formula  space group  case  theory  remark  specific surface energy [J/m²]
(001) monoclinic MnV10 surface  C2/m  4.9 Å film  DFT-r2SCAN  doubtful  2.59
(10-11) rhombohedral Ni9W4 surface  R-3m  3.9 Å film  PET-OMat-S (machine-learned potential)  -  2.52
In4PAs3  Pmn21  (010) surface, 17.1 Å film  DFT-r2SCAN  -  0.57
(100) orthorhombic Al2BP3 surface  Imm2  5.4 Å film  r2SCAN+D3(BJ)  -  1.25
(110) cubic Bi2SnHg surface  Fm-3m  10.8 Å film  HISS+SOC  doubtful: it includes the strain energy of another functional's geometry  0.22
Li2TlAsI6  R-3  (11-20) surface, 10.8 Å film  DFT-r2SCAN  -  0.13
(11-20) hexagonal TiZr2N surface  P63/mmc  6.3 Å film  HISS  doubtful: it includes the strain energy of another functional's geometry  2.23
(11-20) rhombohedral PbMgS2 surface  R-3m  3.9 Å film  DFT (LDA)  doubtful: it includes the strain energy of another functional's geometry  0.45
(11-20) rhombohedral CdK2Rb2P2 surface  R-3m  14.5 Å film  DFT-r2SCAN  -  0.29
(100) orthorhombic Co3Nb surface  Pmmn  8.2 Å film  DFT-r2SCAN  doubtful: it includes the strain energy of another functional's geometry  2.27
Nb4InB2P  P-6m2  (11-20) surface, 8.2 Å film  DFT-PBEsol  -  2.91
Hf2Ti2BiSb  I4mm  (100) surface, 5.9 Å film  HISS  doubtful: it includes the strain energy of another functional's geometry  1.77
(001) monoclinic GaKSe2 surface  C2/c  5.4 Å film  DFT-HSE06  -  0.28
(11-20) rhombohedral Cu2PdSc4Mg surface  R-3m  7.0 Å film  HSE12s  doubtful: it includes the strain energy of another functional's geometry  1.26
Ca4Ag2InGa  R-3m  (11-20) surface, 5.2 Å film  DFT (LDA)  doubtful: it includes the strain energy of another functional's geometry  0.85
(11-20) trigonal Hf2S surface  P-3m1  10.3 Å film  r2SCAN+SOC  doubtful: it includes the strain energy of another functional's geometry  1.91